First-principles data

a-InGaZnO4 obtained at a quenching rate of 270 K ps⁻¹, Ga atom (neighbours O at 1.82, 1.86, 1.89 and 1.93 Å; nearest metal Zn at 3.27 Å; 2.43 Å from the defect) at interstitial H (charge +1; as a hydroxyl; nearest metals Ga at 2.4 Å, In at 2.6 Å, In at 2.8 Å, Zn at 2.9 Å and Ga at 3.1 Å)
functional: r2SCAN
remark: not checked against measurements; a learned potential made the glass; without the cell's charged background, about 0.2 eV higher per unit of positive charge; with the core hole its sign may differ
initial-state Ga 1s binding-energy shift (relative to its element's mean in the defect-free film): 0.22 eV
initial-state Ga 1s binding-energy shift (relative to the same atom without the defect): 0.40 eV